gaseous Nb(O)Me3, name: trimethyloxoniobium
functional: binary-encounter-Bethe (BEB) theory on Hartree-Fock orbitals with an ωB97M-V threshold
remark: not checked against measurements; Hartree-Fock's electronic state may differ from DFT's
total electron-impact ionization cross section at 100 eV: 14.4 Å²
total electron-impact ionization cross section at 200 eV: 11.5 Å²
total electron-impact ionization cross section at 500 eV: 6.84 Å²
total electron-impact ionization cross section at 1000 eV: 4.16 Å²

gaseous SF4Cl, name: chlorotetrafluorosulfur
functional: binary-encounter-Bethe (BEB) theory on Hartree-Fock orbitals with an ωB97M-V threshold
remark: not checked against measurements
total electron-impact ionization cross section at 100 eV: 8.80 Å²
total electron-impact ionization cross section at 200 eV: 7.88 Å²
total electron-impact ionization cross section at 500 eV: 5.11 Å²
total electron-impact ionization cross section at 1000 eV: 3.23 Å²

gaseous RuOF2, name: difluorooxoruthenium
functional: binary-encounter-Bethe (BEB) theory on Hartree-Fock orbitals with an ωB97M-V threshold
remark: not checked against measurements; Hartree-Fock's electronic state may differ from DFT's
total electron-impact ionization cross section at 100 eV: 7.06 Å²
total electron-impact ionization cross section at 200 eV: 6.48 Å²
total electron-impact ionization cross section at 500 eV: 4.29 Å²
total electron-impact ionization cross section at 1000 eV: 2.73 Å²

gaseous Ge(SiCl3)Cl3, name: trichloro(trichlorosilyl)germane
functional: binary-encounter-Bethe (BEB) theory on Hartree-Fock orbitals with an ωB97M-V threshold
remark: not checked against measurements
total electron-impact ionization cross section at 100 eV: 21.5 Å²
total electron-impact ionization cross section at 200 eV: 16.6 Å²
total electron-impact ionization cross section at 500 eV: 9.52 Å²
total electron-impact ionization cross section at 1000 eV: 5.71 Å²

gaseous GeH2MeCl, name: chloro(methyl)germane
functional: binary-encounter-Bethe (BEB) theory on Hartree-Fock orbitals with an ωB97M-V threshold
remark: not checked against measurements
total electron-impact ionization cross section at 100 eV: 9.58 Å²
total electron-impact ionization cross section at 200 eV: 7.31 Å²
total electron-impact ionization cross section at 500 eV: 4.15 Å²
total electron-impact ionization cross section at 1000 eV: 2.48 Å²

gaseous WOCl4, name: tetrachlorooxotungsten
functional: binary-encounter-Bethe (BEB) theory on Hartree-Fock orbitals with an ωB97M-V threshold
remark: not checked against measurements; Hartree-Fock's electronic state may differ from DFT's
total electron-impact ionization cross section at 100 eV: 15.8 Å²
total electron-impact ionization cross section at 200 eV: 12.7 Å²
total electron-impact ionization cross section at 500 eV: 7.48 Å²
total electron-impact ionization cross section at 1000 eV: 4.55 Å²

gaseous Sb(CF3)3, name: tris(trifluoromethyl)antimony
functional: binary-encounter-Bethe (BEB) theory on Hartree-Fock orbitals with an ωB97M-V threshold
remark: not checked against measurements
total electron-impact ionization cross section at 100 eV: 15.1 Å²
total electron-impact ionization cross section at 200 eV: 14.0 Å²
total electron-impact ionization cross section at 500 eV: 9.36 Å²
total electron-impact ionization cross section at 1000 eV: 5.99 Å²

gaseous TiF4(NHMe2), name: (dimethylamine)tetrafluorotitanium
functional: binary-encounter-Bethe (BEB) theory on Hartree-Fock orbitals with an ωB97M-V threshold
remark: not checked against measurements; Hartree-Fock's electronic state may differ from DFT's
total electron-impact ionization cross section at 100 eV: 13.4 Å²
total electron-impact ionization cross section at 200 eV: 11.9 Å²
total electron-impact ionization cross section at 500 eV: 7.65 Å²
total electron-impact ionization cross section at 1000 eV: 4.82 Å²

gaseous GeF2, name: difluorogermylene
functional: binary-encounter-Bethe (BEB) theory on Hartree-Fock orbitals with an ωB97M-V threshold
remark: not checked against measurements
total electron-impact ionization cross section at 100 eV: 4.64 Å²
total electron-impact ionization cross section at 200 eV: 4.08 Å²
total electron-impact ionization cross section at 500 eV: 2.61 Å²
total electron-impact ionization cross section at 1000 eV: 1.64 Å²

gaseous Sb(CF3)Cl2, name: dichloro(trifluoromethyl)antimony
functional: binary-encounter-Bethe (BEB) theory on Hartree-Fock orbitals with an ωB97M-V threshold
remark: not checked against measurements
total electron-impact ionization cross section at 100 eV: 13.2 Å²
total electron-impact ionization cross section at 200 eV: 10.9 Å²
total electron-impact ionization cross section at 500 eV: 6.69 Å²
total electron-impact ionization cross section at 1000 eV: 4.13 Å²

gaseous YCl3(AsH3), name: (arsine)trichloroyttrium
functional: binary-encounter-Bethe (BEB) theory on Hartree-Fock orbitals with an ωB97M-V threshold
remark: not checked against measurements; its ionization threshold is unsure; Hartree-Fock's electronic state may differ from DFT's
total electron-impact ionization cross section at 100 eV: 17.2 Å²
total electron-impact ionization cross section at 200 eV: 13.1 Å²
total electron-impact ionization cross section at 500 eV: 7.49 Å²
total electron-impact ionization cross section at 1000 eV: 4.48 Å²

gaseous AlCl3(PMe3), name: trichloro(trimethylphosphine)aluminium
functional: binary-encounter-Bethe (BEB) theory on Hartree-Fock orbitals with an ωB97M-V threshold
remark: not checked against measurements
total electron-impact ionization cross section at 100 eV: 22.2 Å²
total electron-impact ionization cross section at 200 eV: 17.2 Å²
total electron-impact ionization cross section at 500 eV: 9.86 Å²
total electron-impact ionization cross section at 1000 eV: 5.91 Å²

gaseous AlCl3, name: aluminium trichloride
functional: binary-encounter-Bethe (BEB) theory on Hartree-Fock orbitals with an ωB97M-V threshold
remark: not checked against measurements
total electron-impact ionization cross section at 100 eV: 10.8 Å²
total electron-impact ionization cross section at 200 eV: 8.34 Å²
total electron-impact ionization cross section at 500 eV: 4.75 Å²
total electron-impact ionization cross section at 1000 eV: 2.84 Å²

gaseous SiF4(NMe3), name: tetrafluoro(trimethylamine)silicon
functional: binary-encounter-Bethe (BEB) theory on Hartree-Fock orbitals with an ωB97M-V threshold
remark: not checked against measurements
total electron-impact ionization cross section at 100 eV: 15.0 Å²
total electron-impact ionization cross section at 200 eV: 13.1 Å²
total electron-impact ionization cross section at 500 eV: 8.28 Å²
total electron-impact ionization cross section at 1000 eV: 5.18 Å²

gaseous Si2H5Cl, name: chlorodisilane
functional: binary-encounter-Bethe (BEB) theory on Hartree-Fock orbitals with an ωB97M-V threshold
remark: not checked against measurements
total electron-impact ionization cross section at 100 eV: 10.5 Å²
total electron-impact ionization cross section at 200 eV: 7.86 Å²
total electron-impact ionization cross section at 500 eV: 4.39 Å²
total electron-impact ionization cross section at 1000 eV: 2.60 Å²

gaseous NEt, name: ethylnitrene
functional: binary-encounter-Bethe (BEB) theory on Hartree-Fock orbitals with an ωB97M-V threshold
remark: not checked against measurements
total electron-impact ionization cross section at 100 eV: 6.87 Å²
total electron-impact ionization cross section at 200 eV: 5.55 Å²
total electron-impact ionization cross section at 500 eV: 3.30 Å²
total electron-impact ionization cross section at 1000 eV: 2.01 Å²